## pristine Ru(0001), C atom (bonded to H, 2 C and Co; one of 5 alike) of intact adsorbed CoCp(CO)2, surface coverage 0.99 nm⁻²
RPBE ΔSCF on r²SCAN+rVV10 geometries results
remark: its lab check passed, but had no case like this; at best metastable, as a reacted form is lower
C 1s core-electron binding energy (CEBE) from E_F on a scale anchored to one measured line: 284.43 eV

## pristine Mo(110), C atom (bonded to H, 2 C and Mg; one of 2 alike) of intact adsorbed MgCp2, surface coverage 0.89 nm⁻²
PBEsol ΔSCF on r²SCAN+rVV10 geometries results
remark: its lab check passed, but had no case like this; partly dissociated, with a bond stretched by over 18%
C 1s core-electron binding energy (CEBE) from E_F on a scale anchored to one measured line: 284.32 eV

## amorphous SiO2 bearing 4.1 OH groups per square nanometer, C atom (in a molecule with no bond to the surface; bonded to 3 H and C) of intact adsorbed BuSH, surface coverage 0.69 nm⁻²
PBEsol ΔSCF on r²SCAN+rVV10 geometries results
remark: its lab check passed, but had no case like this; one small patch, and a learned potential made the glass; the surface is metastable, as it has a lower form
C 1s XPS binding energy referred to the vacuum level of the surface before adsorption and calibrated to a single measured peak: 289.48 eV

## Si(100)-(2×1), with one OH and one H on each dimer, and every OH on the same side of the row, C atom (in C6H19N3Sn; bonded to 3 H and N; one of 6 alike) of reacted Sn(NMe2)4 (split into C6H19N3Sn (with H from the slab, on Si) and C2H6N (on Si)), coverage 0.85 per nm²
r²SCAN ΔSCF on r²SCAN+rVV10 geometries results
remark: its lab check passed, but had no case like this; other products may be lower
C 1s XPS binding energy referred to the vacuum level of the surface before adsorption and calibrated to a single measured peak: 290.53 eV

## bare Rh(111), C atom (in C2H5Zn; bonded to 3 H and C) of the adsorbed product of the step ZnEt2 → ZnEt* + Et*, coverage 1.01 per nm²
PBEsol ΔSCF on r²SCAN+rVV10 geometries results
remark: its lab check passed, but had no case like this; the product may have lower forms
C 1s core-electron binding energy (CEBE) from E_F on a scale anchored to one measured line: 283.94 eV

## Al2O3 on a 4H-SiC(0001) substrate, mean line of the regular C atoms inside the 4H-SiC in a stack
r²SCAN ΔSCF on HSE06 geometries results
remark: one small model of the interface
C 1s binding energy relative to the 4H-SiC valence band maximum, calibrated to one measured line: 281.82 eV

## amorphous HfO2 bearing 6.7 OH groups per square nanometer, C atom (bonded to 3 H and C; one of 3 alike) of intact adsorbed AlEt3, surface coverage 0.84 nm⁻²
r²SCAN ΔSCF on r²SCAN+rVV10 geometries results
remark: its lab check passed, but had no case like this; one small patch, and a learned potential made the glass
C 1s XPS binding energy referred to the vacuum level of the surface before adsorption and calibrated to a single measured peak: 288.71 eV

## amorphous Al2O3 with 7.2 OH per nm², C atom (bonded to 2 H, C and Al; C-C 1.54 Å, C-Al 1.99 Å; one of 2 alike) of intact adsorbed AlEt3, coverage 0.90 per nm²
r²SCAN ΔSCF on r²SCAN+rVV10 geometries results
remark: its lab check passed, but had no case like this; one small patch, and a learned potential made the glass; the surface is metastable, as it has a lower form
C 1s XPS binding energy referred to the vacuum level of the surface before adsorption and calibrated to a single measured peak: 287.84 eV

## OH-terminated m-ZrO2(-111) (4.5 bridging OH nm⁻²), C atom (in C4H10O3P; bonded to 3 H and C) of reacted BuPO3H2 (split into C4H10O3P (on Zr) and H (on O)), surface coverage 0.75 nm⁻²
PBEsol ΔSCF on r²SCAN+rVV10 geometries results
remark: its lab check passed, but had no case like this; other products may be lower
C 1s XPS binding energy referred to the vacuum level of the surface before adsorption and calibrated to a single measured peak: 289.69 eV

## pristine RuAl(110), C atom (bonded to 3 F and C; one of 2 alike) of intact adsorbed hexafluoroacetylacetone (enol), surface coverage 1.00 nm⁻²
RPBE ΔSCF on r²SCAN+rVV10 geometries results
remark: its lab check passed, but had no case like this
C 1s core-electron binding energy (CEBE) from E_F on a scale anchored to one measured line: 291.29 eV

## gaseous trimethoxy(phenyl)silane (SiPh(OMe)3), C atom (bonded to H and 2 C; C-C 1.39 Å; the higher in binding energy of 2 such), isolated gas-phase molecule
r²SCAN ΔSCF on r²SCAN+rVV10 geometries results
binding energy E_b of the carbon 1s level with respect to the vacuum level on a scale anchored to one measured peak: 290.19 eV
XPS chemical shift of C 1s vs. C bonded to 4 H in CH4(g): -0.65 eV
initial-state C 1s chemical shift referenced to C bonded to 4 H atoms in the free CH4 molecule: 0.84 eV
final-state component ΔE_final of the C 1s shift from C bonded to 4 H in CH4 gas: -1.49 eV

## TiSi2(001) (Strukturbericht C54, clean surface), C atom (bonded to 3 H and C; C-C 1.50 Å) of intact adsorbed acetylacetone (enol), surface coverage 0.64 nm⁻²
PBEsol ΔSCF on r²SCAN+rVV10 geometries results
remark: its lab check passed, but had no case like this; the thin slab distorts; the surface is metastable, as it has a lower form; the hole is probably overscreened in this small cell; a charge-transfer final state, so the main line may lie higher
C 1s core-electron binding energy (CEBE) from E_F on a scale anchored to one measured line: 285.68 eV